First-principles data

With HSE06 ΔSCF, we obtain for a Hf atom (bonded to 6 O at 2.03 to 2.58 Å and 1 N at 2.14 Å; bonded to the added N; 0.8 Å into the orthorhombic Hf0.5Zr0.5O2 from the interface) at an O vacancy with added N (charge +1; 0.6 Å into the orthorhombic Hf0.5Zr0.5O2 from the interface) in a stack of orthorhombic Hf0.5Zr0.5O2(100) on amorphous SiO2 (remark: atoms' shifts narrowly missed their lab check; one small model of the interface; the alloy is an ordered stand-in; includes a wider rearrangement of the stack; the frozen core made Hf's shifts 21% too large in test molecules) a core-level Hf 4f binding-energy shift (relative to the same atom without the defect) of -0.01 eV.

Calculations on Hf on Zr's site next to interstitial H in monoclinic ZrO2 [P21/c] (charge +1, atom: Hf with 7 O at 2.07 to 2.18 Å and 1 H at 2.35 Å, part of the defect) with PBEsol ΔSCF on r2SCAN geometries (remark: such values missed their lab check, which had only other elements; the frozen core may make Hf's shifts 10 to 20% too large) yield a core-level Hf 4f binding-energy shift (relative to Hf on Zr's site at charge 0) of 0.29 eV.

With r2SCAN ΔSCF, we obtain for Ba on Hf's site next to F on O's site in monoclinic HfO2 [P21/c] (charge -1, on the O site with 3 Hf at 2.04 to 2.14 Å, atom: Hf with 6 O at 2.04 to 2.21 Å and 1 F at 2.05 Å, 2.1 Å from the defect) (remark: such values missed their lab check, which had only other elements; the frozen core may make Hf's shifts 10 to 20% too large) a core-level Hf 4f binding-energy shift (relative to the perfect crystal) of 0.13 eV, an initial-state part of the Hf 4f shift (relative to the perfect crystal) of 0.10 eV and a final-state (screening) part of the Hf 4f shift (relative to the perfect crystal) of 0.03 eV.

With PBEsol ΔSCF on r2SCAN geometries, we obtain for a Hf atom (bonded to 4 O at 1.94 to 2.16 Å and 1 N at 2.02 Å; 2.0 Å from the defect's centre; 2.9 Å into the monoclinic HfO2(001) from the electrode's outer plane) at an O vacancy (2.0 Å into the monoclinic HfO2(001) from the electrode's outer plane) in a stack of monoclinic-phase HfO₂(001) capacitor with TaN(001) electrodes (remark: atoms' shifts narrowly missed their lab check; one small model of the interface; the stack has a lower, rebuilt form; atoms move off their sites; without the defect, a final state screened by an electron from the metal, up to 1 eV under the poorly screened one; a final state screened by an electron from the metal, up to 1 eV under the poorly screened one; the frozen core made Hf's shifts 21% too large in test molecules) a core-level Hf 4f binding-energy shift (relative to the same atom without the defect) of -0.23 eV, an initial-state part of the Hf 4f shift (relative to the same atom without the defect) of -0.40 eV and a final-state (screening) part of the Hf 4f shift (relative to the same atom without the defect) of 0.17 eV.

Calculations on a Hf atom (bonded to 7 O at 2.06 to 2.23 Å; bonded to the added O; 2.3 Å into the amorphous HfO2 from the interface) at a Si dangling bond (backed by three Si) with added O (charge -1; 0.1 Å into the amorphous HfO2 from the interface) in a stack of (001)Si/HfO₂ structure with HSE06 ΔSCF (remark: atoms' shifts narrowly missed their lab check; one small model of the interface; the frozen core made Hf's shifts 21% too large in test molecules) yield a core-level Hf 4f binding-energy shift (relative to the same atom without the defect) of -0.29 eV.

With PBEsol ΔSCF on HSE06+D3(BJ) geometries, we obtain for a Hf atom (bonded to 1 H at 1.89 Å and 5 O at 2.04 to 2.12 Å; bonded to the added H; 5.4 Å into the amorphous HfO2 from the interface) at interstitial H (charge -1; 6.6 Å into the amorphous HfO2 from the interface) in a stack of a-HfO₂/ML-WSe₂ (remark: atoms' shifts narrowly missed their lab check; one small model of the interface; includes a wider rearrangement of the stack; the frozen core made Hf's shifts 21% too large in test molecules) a core-level Hf 4f binding-energy shift (relative to the same atom without the defect) of -0.72 eV, an initial-state part of the Hf 4f shift (relative to the same atom without the defect) of -0.70 eV and a final-state (screening) part of the Hf 4f shift (relative to the same atom without the defect) of -0.02 eV.

Calculations on the hafnium-hafnium pair (Hf(La)–Hf(La)) in A-type La₂O₃ (charge 0, on the O site with 4 La at 2.37 to 2.45 Å, atom: Hf with 6 O at 2.10 to 2.16 Å, part of the defect) with PBEsol ΔSCF on r2SCAN geometries (remark: such values missed their lab check, which had only other elements; the frozen core may make Hf's shifts 10 to 20% too large) yield a core-level Hf 4f binding-energy shift (relative to Hf on La's site at charge +1) of -0.44 eV.